DFT results

At the r2SCAN+rVV10 level, the reaction Si-O-H* + LaCp3 → Si-O-La(C5H5)2* + CpH (next cycle's ligand exchange; following O-H* + SiCl4 → O-SiCl3* + HCl and then O-SiCl3* + H2O → O-SiCl2(OH)* + HCl and then O-SiCl2(OH)* + H2O → O-SiCl(OH)2* + HCl and then O-SiCl(OH)2* + H2O → O-Si(OH)3* + HCl; the grafted Si is bonded to one O of the surface) on (101) surface of α-cristobalite SiO2 with 4.9 Q³ silanols per nm² (1.63 nm² cell) (remark: not checked against measurements) shows an E_ads before reaction (negative = bound) of -1.46 eV, a ΔE from infinitely separated reactants to infinitely separated products of -0.37 eV, a final-state energy with the by-product desorbed, referenced to the isolated reactants (best site found) of -0.89 eV, a reaction energy ΔE from non-interacting reactants to adsorbed products, desorption not included of -1.16 eV and a volatile by-product desorption energy of 0.79 eV. At the HSE06-D3(BJ)//r2SCAN+rVV10 level, the etch step (*Ge)2Ge(OH)2 + HF(g) → (*Ge)GeF(OH)2 + *GeH (HF breaking the Ge-Ge back bond; once the site has reacted with 1 H2O) on Ge(100)(2×1) with two H atoms per dimer (one on each Ge) (1.28 nm² cell) (remark: not checked against measurements) shows an E_ads of the reactant (negative if bound) of -0.53 eV and a reaction energy ΔE_r (product relative to isolated reactants) of 0.00 eV. At the rev-vdW-DF2//r2SCAN+rVV10 level, the reaction CH4(g) + H* → CH3* + H2(g) (exchange with a surface group; the two bonds swap partners) at a surface Si atom on H-terminated 3C-SiC(001)-(2×1) (1.52 nm² cell) (remark: not checked against measurements) shows a reactant adsorption energy (negative if bound) of -0.11 eV, a reaction energy after desorption of the gaseous product, relative to the separated reactants of 0.31 eV, a product-complex energy relative to the separated reactants (products adsorbed, not yet desorbed) of 0.27 eV and an energy of desorption of the gaseous product of 0.04 eV. At the r2SCAN+rVV10 level, the etch step (*N)2SiF2 + PF3(g) → (*N)SiF3 + *N(PF2) (PF3 breaking the Si-N back bond; once the site has reacted with 1 HF; the site also has a dative bond to *NH2) on β-Si3N4(0001) with surface group densities of 6.0 nm⁻² for NH2 and 6.0 nm⁻² for NH (1.50 nm² cell) (remark: not checked against measurements) shows an E_ads of the reactant (negative if bound) of -0.45 eV. According to r2SCAN+rVV10, the etch step (*Si)2(*SiH)SiH + HCl(g) → (*Si)2SiHCl + *SiH2 (HCl breaking the Si-Si dimer bond; doped with P; P in place of a subsurface Si, two bonds from the site) on Si(100)(2×1) with two H atoms per dimer (one on each Si) (1.18 nm² cell) (remark: not checked against measurements; a state is metallic, and so sensitive to the k-mesh) has an E_ads of the reactant (negative if bound) of -0.19 eV. At the r2SCAN+rVV10 level, the reaction O-H* + BCl3 → O-BCl2* + HCl (first ligand exchange) on hydroxylated monoclinic HfO2(-111), with 2.3 terminal OH and 2.3 bridging OH per nm² (1.31 nm² cell) (remark: not checked against measurements; includes a rearrangement of the surface; other bonds change too) shows an E_ads before reaction (negative = bound) of -2.37 eV. At the ωB97M-V//r2SCAN+rVV10 level, the reaction Ga(C2H5)3(g) → Ga(C2H5)2* + C2H5* (dissociative adsorption; Ga(C2H5)2 goes to the As atom and C2H5 to the Ga atom) at two top atoms that face each other across a trough (bare Ga and bare As) on clean GaAs(110) surface (1.35 nm² cell) (remark: not checked against measurements) shows a reactant adsorption energy (negative if bound) of -1.32 eV and a ΔE_rxn from the separated reactants to the product of -1.51 eV. At the HSE06-D3(BJ)//r2SCAN+rVV10 level, the reaction SiH2(g) + H* → SiH3* (insertion in a surface bond) at a surface N atom on H-covered (000-1) surface of InN (H on three top atoms in four, 1.30 nm² cell) (remark: not checked against measurements; a structure isn't fully relaxed) shows a reactant adsorption energy (negative if bound) of -3.72 eV and a ΔE_rxn from the separated reactants to the product of -3.29 eV.